DFT results

formula, symmetry, system, functional, remark, result
ordered In0.25Al0.75Sb, "Cm, no. 8", "(010) face, 4.4 Å thick film", HSE06, -, computed direct band gap 2.091 eV
CoAl6Ge2 (cobalt aluminum germanide), "P31m, no. 157", "neutral V_{Ge}, calculated in a cell of 27 atoms", r2SCAN+SOC, -, density of states within about 0.4 eV of the Fermi energy 0.305 states/eV per atom
Zr2AuGe2, P4/mbm, "(100) surface, 6.8 Å film", HISS, -, vacuum work function 3.4 eV
NbVAs2Te2, C2/c, -, PET-OMat-S (machine-learned potential), -, VRH shear modulus G 59.24 GPa; Hill-averaged Young's modulus 142.6 GPa; highest Gamma-point phonon wavenumber of the calculated cell 259.1 1/cm; NbAsTe–VAsTe mixing energy (Immm endmembers as reference) 13.68 meV per atom; Poisson's ratio (Voigt–Reuss–Hill average) 0.204; longitudinal sound speed in the polycrystalline material 4.601 km/s
Ta11Mo5, Pm, "neutral Mo-on-Ta antisite (site 2 of 8), 32-atom cell", r2SCAN, -, density of states within about 0.4 eV of the Fermi energy 0.947 states/eV per atom
In2AlP2Sb, "Cm, no. 8", -, HSEsol, -, computed largest eigenvalue gap in the neighborhood of the Fermi level 1.381 eV; computed energy of the lowest unoccupied state relative to the highest occupied state 1.381 eV
LiNbO3-type ZnGeO3, R3c, "In substituting for Zn, 1 in 8", r2SCAN, -, "lattice parameter a 5.066 Å; lattice parameter c 13.23 Å; ⟨dNN⟩ (dopant site, 3-fold coordination) 2.073 Å; per-atom volume change ΔV/V0 3.447 %"
ordered PbSe0.75Te0.25, "P4/mmm, no. 123", "P_{Te}, substituted fraction x = 1/4", MS1, doubtful: it includes the strain energy of another functional's geometry, energy of substitution 1.4 eV